Within ωB97X-D3(BJ), gaseous ZnCl(OtBu)⁺ (doublet, cation of: (tert-butoxo)chlorozinc) is found to have a Zn-Cl internuclear distance of 2.047 Å, a Zn-O internuclear distance of 1.877 Å and a Cl–Zn–O interatomic angle of 179 degrees.
Within DFT-HSE06, zinc in an interstitial position in alpha-aluminum fluoride (remark: a further charge may be stable; a lower state may be missing; this method missed its lab check) is found to have a q_max (stable charge states) of 2 e and a lowest stable charge state of 0.00 e.
Al2Ti (space group Cmmm) ((001) top surface, current in that plane and perpendicular to [100], single crystal with fully diffuse surfaces, with the a axis shorter than b) was studied in r²SCAN + a Boltzmann size-effect model (remark: not checked against measurements; its bulk resistivity comes from a calculation that missed its lab check), where its resistivity of a 5 nm wide square wire at 295 K equals 68.2 μΩ·cm, its resistivity of a 10 nm wide square wire at 295 K equals 41.7 μΩ·cm and its resistivity of a 20 nm wide square wire at 295 K equals 28.5 μΩ·cm.
Within LAK on r²SCAN geometries, an O atom (bonded to 4 In; 3.74 Å from the defect) at interstitial H (charge -1; as a hydroxyl; nearest metals In at 2.3 Å, In at 2.6 Å, In at 2.7 Å, In at 2.8 Å and In at 3.0 Å) in am-In2O3 (remark: such values missed their lab check; a learned potential made the glass; it may ionize in a larger cell; metals trap two of the electrons, and in HSE06 such forms are almost never as stable as charge +1; includes a lasting rearrangement of the glass) is found to have a C_Q(¹⁷O) of 1.82 MHz.
the reaction Rh(cod)(Cp)* → Rh(cyclo[CH2CH2CHCHCH2CHCHCH])(Cp)* + H* on Rh(111) precovered with 5.1 H per nm² (1.57 nm² cell, cod: 1,5-cyclooctadiene) was studied in harmonic transition-state theory on rev-vdW-DF2 (remark: this method missed its lab check on clean surfaces' barriers; any barrier to entering the layer is left out; may be too fast, as any rise to the separated fragments isn't counted), where its log10 of the reactive sticking probability at 300 °C, assuming no blocking by the layer equals 0.0.
the gas-phase reaction Br2 → 2 Br was studied in RPBE//PBE0-D3(BJ) (remark: not checked against measurements), where its molar enthalpy of reaction at 298 K equals 184.7 kJ/mol.
Within ωB97M-V//r²SCAN+rVV10, the reaction Hf(MeCp)2Me(OMe) → Hf(MeCp)2(OMe)* + Me* (Hf(MeCp)2Me(OMe) = methoxo(methyl)bis(methylcyclopentadienyl)hafnium) on amorphous HfO2 surface bearing 6.7 OH groups per nm² (1.19 nm² of surface per supercell) (remark: not checked against measurements; one patch of a glass that a learned potential made; other bonds change too) is found to have a ΔE, separated reactants → adsorbed products of -1.10 eV.
Within RPBE, InAgLi2 (space group F-43m) (remark: not checked against measurements) is found to have a ρ₀ × λ, isotropic constant electron mean free path of 10.3 ×10⁻¹⁶ Ω m².
gaseous P(OMe)3 (name: trimethoxyphosphine) was studied in binary-encounter-Bethe (BEB) theory on Hartree-Fock orbitals with an ωB97M-V threshold (remark: not checked against measurements), where its total ionization cross section at an incident electron energy of 10 eV equals 0.122 Å², its total ionization cross section at an incident electron energy of 12 eV equals 0.436 Å², its total ionization cross section at an incident electron energy of 15 eV equals 1.41 Å², its total ionization cross section at an incident electron energy of 20 eV equals 4.11 Å², its total ionization cross section at an incident electron energy of 30 eV equals 9.04 Å² and its total ionization cross section at an incident electron energy of 50 eV equals 13.7 Å².
Within HSE06 on r²SCAN+rVV10 geometries, P42/nmc-phase ZrO2 with 6.25% Gd and 3.12% Ge cation substitution, compensated by vacancies on 1.56% of the O sites (fully relaxed, single Zr29Gd2GeO63 SQS) (remark: not checked against measurements; 4f levels left out) is found to have a calculated Eg (counting any defect levels) of 5.69 eV.
B on Sb's site in AlSb (space group F-43m) (charge -2, no free-carrier scattering, 1e20 defects/cm³) was studied in HSE06 (partly with r²SCAN force constants) + T-matrix and Boltzmann transport (remark: the same calculation in r2SCAN missed its lab check on dopants that give free carriers; the defect's scattering is probably a little low), where its κL (300 K, defect IFC perturbation only) equals 37.9 W/m-K.
P substituting for Co at the coincidence interface of Si-terminated CoSi2(111) with Ti(0001) (A = 0.86 nm² per solute, coincidence lattice of 7:12 surface meshes, azimuthal rotation 10.9°, Ti strained by -2.2% and -2.2%) was studied in DFT-r2SCAN (remark: not checked against measurements; an idealized interface, with no sites tried inside the Ti; the partner has distorted; the fracture surfaces are metastable; the host has moments that may be an artifact; the interface was relaxed in a higher electronic state; the conductor would break within itself first), where its free-surface segregation energy from a substitutional site in bulk CoSi2 (negative if bound) (solute on the Ti fracture surface) equals -2.07 eV.